[r²SCAN+rVV10] film of rutile RuO₂(110) on β-Lu₂Si₂O₇(010), fit 2 (remark: this method failed a lab check: work of separation): interfacial work of separation = 0.844 J m⁻²
[r²SCAN+rVV10] film of fcc Al(111) on β-K₂SO₄(001) (remark: this method failed a lab check: work of separation): interfacial work of separation = 0.299 J m⁻²